Computed values

Q: What does HSE06 hybrid DFT give for Mg on Al's site next to a vacancy of Al in wurtzite AlN [P63mc] (charge -1, spin 3/2, about Cs symmetry, nucleus: Al with 4 N at 1.87 to 1.89 Å, 3.74 Å from the atom with the most spin, mean of 2 alike)?
A: The quadrupole coupling constant CQ(²⁷Al) is -3.27 MHz, the EFG asymmetry parameter η is 0.79, the spin density integrated over the atom's Voronoi cell is -0.001 electrons, the spin-up minus spin-down s occupation in the atom's PAW sphere is -0.003 electrons, the spin-up minus spin-down p occupation in the atom's PAW sphere is -0.005 electrons and the d-projected spin magnetization within the atom's PAW sphere is 0.004 electrons.